1. Mg2InAl3O8 [C2/m], neutral magnesium vacancy (V_Mg), supercell size: 28 atoms: DFT (r2SCAN) average outward relaxation of the first-neighbor shell around the defect 0.161 Å, max. displacement of host atoms 0.267 Å
2. Al4NP2As [Cm], neutral phosphorus vacancy (V_P) (site 2 of 2), supercell size: 32 atoms: PBE0 calculated maximum gap around the Fermi energy 0.625 eV, calculated HOMO-LUMO energy gap ΔEHL 0.000 eV
3. Co2Pt5Ni5 [C2/m], neutral Co vacancy, 36-atom cell: DFT (r2SCAN) density of states within about 0.4 eV of the Fermi energy 0.944 states/eV per atom, spin polarization around the Fermi energy -61.49 %, total magnetic moment per cell 29.01 μB, largest atomic spin magnetic moment 2.256 μB
4. (1 1 0)-oriented Hf3Ru2Pd surface [P4/mmm], thickness t = 9.0 Å: DFT (r2SCAN) density of states within about 0.2 eV of the Fermi energy 0.654 states/eV per atom
5. (0 1 0)-oriented In3As2Sb surface [Cmc21], thickness t = 11.4 Å: DFT (LDA) calculated VBM–CBM gap 0.42 eV
6. TiMo3Te8 [Cm], chlorine replacing tellurium (Cl_Te) (site 1 of 4), 1/16 substitution: rVV10 density of states within about 0.4 eV of the Fermi energy 0.453 states/eV per atom
7. Ta3WO6 [R3], hafnium replacing tantalum (Hf_Ta) (site 3 of 3), 1/12 substitution: DFT (r2SCAN) (remark: doubtful: the cells may differ in a second way, such as a distortion that only some of them made, so their differences needn't come from the stated change) substitution energy E_sub -2.67 eV
8. CuAsF5 [C2/c], sheet, 1 layer: r2SCAN+D4 (remark: not the ground state) CBM depth below vacuum 6.88 eV
9. (0 1 0)-oriented K5AuCl4 surface [C2/m], thickness t = 6.7 Å: HISS+SOC calculated minimum direct band gap 3.633 eV
10. CuAgHgSiS4 [I-4]: DFT-PBEsol longitudinal acoustic velocity (polycrystalline average) 4.431 km/s, S-wave velocity of the polycrystalline material 2.050 km/s, θD^el 252.5 K
11. FeCo4Ni4 [I4/mmm], Pt substituting for Ni, 1 in 12: PBEsol+DMFT long-time d-shell moment in the paramagnet (maximum over sites) 2.328 μB, maximum equal-time d-shell moment 2.655 μB
12. SiBiTe3 [P-31m]: BEEF-vdW K0 11 GPa